DFT results

| formula | space group | case | experimental value | theory | remark | result |
|---|---|---|---|---|---|---|
| AlO(NO3) | No. 63 | - | - | r²SCAN+rVV10 | - | density 3.03 g cm⁻³; energy above the convex hull of competing phases 87 meV atom⁻¹; crystal binding energy relative to isolated atoms 4.76 eV per atom |
| FeNi3Ge4 | No. 146 | double counting: fixed, bands: r2scan, kelvin: 600 | - | r²SCAN+DMFT at 600 K with a fixed double counting | - | minimum of the magnetic-ion character at the VBM and at the CBM (DMFT, 0 if gapless or if the gap is set by a wide band) 0.00 % |
| MnFeXeF8 | No. 10 | - | - | r²SCAN+rVV10 | the magnetic order is undecided | magnetic moment 0.09 μ_B/atom |
| GeSe (germanium(II) selenide) | No. 31 | - | GeSe (Pnma): formation enthalpy = -50.3 kJ/mol, or -0.26066 eV/atom (298.15 K) | optB86b-vdW | - | heat of formation -0.25 eV per atom |
| TaMoO | P-1 | - | - | DFT (r2SCAN) | - | magnetic moment 0.00 μ_B/atom |
| Mn5ZnN2 | No. 65 | - | - | DFT (r2SCAN) | - | B0 114 GPa |
| Ca7B2 | No. 10 | - | - | DFT (r2SCAN) | - | cell volume per atom 33.5 A^3/atom |
| SmMoMnGe2 | No. 129 | (103) face | - | DFT (r2SCAN) | - | γ_surf 1.12 J m⁻² |
| Ni4Co3V9B18N18Cl32 | No. 8 | - | - | r²SCAN+rVV10 | - | density 2.96 g cm⁻³; energy above the convex hull of competing phases 23 meV atom⁻¹; crystal binding energy relative to isolated atoms 5.24 eV per atom |
| NaNiO2 (sodium nickel dioxide) | No. 15 | - | - | hybrid DFT (HSE06) | - | computed minimum direct band gap 1.97 eV |
| ZrTa2O7 | Pnma | - | - | r²SCAN+rVV10 | - | magnetic moment 0.00 μ_B/atom |
| La4MgTi3O12 | No. 2 | - | - | r²SCAN+U | - | cell volume per atom 12.4 A^3/atom |
| CaFeO2 | P-421m | - | - | PBEsol+DMFT at 600 K | - | proportion of the DMFT states at the poorer bandgap edge belonging to one kind of magnetic ion 83 % |
| Mn2CoNi2Si | No. 12 | - | - | DFT (r2SCAN) | - | density 7.22 g cm⁻³; energy above the convex hull of competing phases 90 meV atom⁻¹; crystal binding energy relative to isolated atoms 4.54 eV per atom; DOS at EF 0.52 per eV per atom |
| AgZnBSe3 | Pna21 | - | - | r²SCAN+rVV10 | - | heat of formation -0.35 eV per atom |
| Y4PdPt | No. 26 | - | - | DFT (r2SCAN) | - | density 7.17 g cm⁻³; energy above the convex hull of competing phases 2 meV atom⁻¹; crystal binding energy relative to isolated atoms 5.19 eV per atom; DOS at EF 0.99 per eV per atom |
| ZnCr2ZrSe6 | No. 141 | - | - | r²SCAN+rVV10 | - | cell volume per atom 22.4 A^3/atom |
| LiZnIn3Bi4 | No. 160 | - | - | r²SCAN+rVV10 | - | magnetic moment 0.00 μ_B/atom |
| AcCoNi2 | No. 166 | (10-17) face | - | DFT (PBEsol) | - | γ_surf 1.48 J m⁻² |
| Ta4Nb2Fe7H3 | No. 155 | - | - | DFT (r2SCAN) | - | magnetic moment 0.00 μ_B/atom |
| Ta2CuB2 | No. 166 | - | - | DFT (r2SCAN) | - | density 12.41 g cm⁻³; energy above the convex hull of competing phases 315 meV atom⁻¹; crystal binding energy relative to isolated atoms 6.83 eV per atom; DOS at EF 0.44 per eV per atom |
| GeSbAsSe5 | No. 14 | - | - | r²SCAN+rVV10 | - | cell volume per atom 26.4 A^3/atom |
| Co3MnSe4 | No. 31 | - | - | r²SCAN+rVV10 | - | heat of formation -0.41 eV per atom |
| Ba2AlAtO6 | Fm-3m | - | - | DFT (r2SCAN) | - | B0 149 GPa |